Calculated properties

compound & symmetry & system & observed & method & result \\
\hline
InAuMg$_{2}$ & Pmm2 & (010) biaxial strain, ε = +2% & - & GGA-PBE & unit-cell edge length a 3.530 Å; lattice constant b 4.452 Å; lattice constant c 5.520 Å; ρ 6.898 g/cc; average nearest-neighbor distance 2.914 Å; shortest bond length from In to its first coordination sphere 2.997 Å \\
Hf2ZrSnO8 & Pmm2 & - & - & GGA-PBE & conduction-band effective mass 0.45 m_e \\
Ca3FeN3 & P63/m & +1% biaxial strain in the (0001) plane & - & revPBE & D(E) averaged from about 0.4 eV below to about 0.4 eV above E$_{F}$ 0.282 states/eV per atom; largest single-site spin moment (m$_{max}$) 1.612 Bohr magnetons \\
OsMoTa$_{2}$ & Fm$\bar{3}$m & - & - & TPSS & D(E) averaged from about 0.2 eV below to about 0.2 eV above E$_{F}$ 0.267 states/eV per atom; average v$_{F}$ 5.205 10⁵ m/s \\
ordered Ge$_{0.125}$Sn$_{0.875}$ & P$\bar{4}$3m & uniaxially strained by -1.6% along [110] & - & GFN1-xTB (tight binding) & elastic strain energy 1.505 meV atom⁻¹; longitudinal stress in uniaxial tension (+) or compression (−) -0.851 GPa \\
MoZrN$_{2}$ & P$\bar{3}$m1 & (11$\bar{2}$0) biaxial strain, ε = +1% & - & GGA-PBE & perpendicular strain ε$_{⊥}$ along the (11$\bar{2}$0) normal -0.660 % \\
GeC$_{3}$O$_{8}$ & C2 & uniaxially strained by +2% along [100] & - & r²SCAN & largest C–ligand distance in the first coordination shell 1.472 Å; average strain perpendicular to the loading direction -0.480 % \\
MoW$_{3}$Se$_{6}$Te$_{2}$ & Pmm2 & - & - & rSCAN & conduction-band effective mass 0.65 m_e \\
MgC$_{2}$ (magnesium acetylide) & I4/mmm & - & c = 5.03 Å (CaC2 type); MgC2 (tetragonal, ThC2 type): density = 2.07 g/cm³ (X-ray) & GGA-PBEsol & ρ 2.235 g/cc; average nearest-neighbor distance 1.568 Å; unit-cell edge length a 3.573 Å; lattice constant c 5.624 Å; Mg-site bond length averaged over the 10 nearest neighbours 2.519 Å \\
TaSbO5 & I4mm & at 3 GPa & - & MACE-MPA-0 (machine-learned potential) & mean atomic volume 18.5 Å³/atom \\
D03 GaFe$_{3}$ & Fm$\bar{3}$m & - & - & GGA-PBEsol & net magnetic moment μ 1.55 Bohr magnetons per atom \\
ZnSnO3 & R3m & -1.2% biaxial strain in the (0001) plane & - & rev-vdW-DF2 & unit-cell edge length a 3.374 Å; lattice constant c 18.36 Å; ρ 6.389 g/cc; average nearest-neighbor distance 2.046 Å; shortest bond length from O to its first coordination sphere 1.993 Å; largest O–ligand distance in the first coordination shell 2.231 Å \\